Calculated properties

## AuNi2Pd2 in No. 47, m/n superlattice, m = 1, n = 1
rVV10 results
electronic DOS in a window of about ±0.4 eV centered on the Fermi energy: 1.367 states/eV per atom
spin polarization around the Fermi energy: -49.95 %
largest atomic spin magnetic moment: 0.778 μB